Simulation summary

Compound; Space group; Functional; Bulk modulus [GPa]
PoBiBr; P3m1, No. 156; PET-MAD-S 1.6+D3(BJ) (machine-learned potential); 24
RbScF2Cl2; P4/mmm, No. 123; DFT (LDA); 53
gallium tantalate; Pbcn, No. 60; MACE-MPA-0 (machine-learned potential); 217
Ca2Au3InGa4; P-4m2, No. 115; PET-OMat-S (machine-learned potential); 64